First-principles data

At the DFT (PBEsol) level, SnPb3Te4 (#221) shows a bulk modulus of 46 GPa. At the hybrid DFT (HSE06) level, MoRh2 (#71) shows a bulk modulus of 302 GPa. At the DFT (PBEsol) level, NbIr3 (#166) shows a bulk modulus of 349 GPa. According to DFT (PBEsol), MgYAl4 (#71) has a bulk modulus of 68 GPa.